DFT results

We ran PBEsol on the (100) surface plane of TlNbOF$_4$ (C2) (4.6 Å thick layer) and found that its electron affinity is 3.95 eV. When the (001) surface plane of Na$_4$SnSe$_4$ (P$\bar{4}$2$_1$c) (3.6 Å thick layer) is calculated with PBEsol, the electron affinity is 3.65 eV.